optB86b-vdW on r2SCAN geometries run on nickel silicide (Ni2Si) [Pnma], nickel-site chromium, most favorable crystallographically distinct site finished: magnetic moment of Cr = 1.94 μB
optB86b-vdW on r2SCAN geometries run on Ti3SiC2 [P63/mmc], vacancy-mediated migration of chromium, substitutional on the Si site, paired with V_Si finished: magnetic moment of Cr (in the lowest state) = 1.89 μB